Computed values

formula  space group  case  method  remark  result  observed
InGa4Al2Sb7  P1, no. 1  neutral Sb monovacancy (VSb) (site 2 of 7), 28-atom cell, from the pure elements  PBE  -  formation enthalpy 2.1 eV  -
SiGeO4  P21  -  r²SCAN  -  calculated E_g^dir 5.274 eV  -
SnSi2Ge3  F222, no. 22  -  GFN1-xTB (tight binding)  -  volume per atom 25 A^3/atom  -
(11-20)-oriented ordered Sn0.25Si0.25Ge0.5 surface  P3m1, no. 156  8.3 Å film, hydrogen-capped  rev-vdW-DF2  -  ionization potential 4.8 eV  -
YScAl2N4  Pmm2, no. 25  -  PBE  -  highest phonon frequency at q = 0 for the cell used in the calculation 684.9 cm^-1; direction-averaged hole mass m_h (harmonic mean) 0.422 m0  -
(10-10)-oriented Zr3CN2 surface  P-3m1, no. 164  11.3 Å film  PBEsol  -  WF 3.6 eV  -
(110)-oriented B2 potassium chloride surface  -  16.3 Å film  PBE+D4  -  calculated band gap 4.2 eV  bulk KCl (phase not stated): band gap = 8.5 eV (approximate, exciton absorption not clearly separated, optical absorption)
Ta3Mo  Fm-3m, no. 225  -  PBEsol  -  volume per atom 17 A^3/atom  -
ordered Hf0.5Zr0.5C  P-6m2, no. 187  -  PBEsol  doubtful  density of electronic states g(E) within roughly 0.4 eV on either side of the Fermi level 0.163 states/eV per atom  -
(001)-oriented W2MoSi6 surface  C222, no. 21  19.8 Å film  vdW-DF-C09  doubtful: it includes the strain energy of another functional's geometry  surface energy γ 2.5 J m⁻²  -
GeSb2SeTe3  -  neutral Te-on-Se antisite in a sheet, 28-atom cell  PBE  doubtful  ionization potential 4.3 eV  -
VSn2S3Se3  Cm, no. 8  -  PBE+D3(BJ)  -  magnetic moment per atom 0.1 μ_B/atom  -